Computed values

| Formula | System | Method | Remark | Result |
|---|---|---|---|---|
| SiMe3(NHSiMe3) adsorbed on bare rutile TiO2(110) | adsorbed without dissociation, 0.87/nm² | r2SCAN+rVV10 | - | shortest adsorbate–surface C–Ti distance 2.75 Å; shortest adsorbate–surface N–Ti distance 2.62 Å; shortest H-bond distance r(H···O), adsorbate N-H donor 2.17 Å; maximum adsorption-induced Si–N bond length change 0.067 Å; maximum adsorption-induced N–H bond length change 0.019 Å; maximum adsorption-induced Si–C bond length change -0.011 Å |
| CHCHC adsorbed on Si/Ti-terminated Ti5Si3(0001) | - | rev-vdW-DF2 | the program warned about an electronic state | shortest C-Ti distance (adsorbate C, surface Ti) 1.94 Å; shortest C-Si distance (adsorbate C, surface Si) 1.89 Å; d(C–C) in the adsorbate 1.41 Å; intra-adsorbate C–H bond length 1.10 Å |
| Ti(C6H6)2 adsorbed on Si/Ti-terminated C54-TiSi2(131) (axes a < b < c) | - | rev-vdW-DF2 | - | shortest C-Ti distance (adsorbate C, surface Ti) 2.35 Å; longest titanium-carbon bond length in the adsorbate 2.29 Å; r_max(C–C), adsorbate-internal bonds 1.46 Å |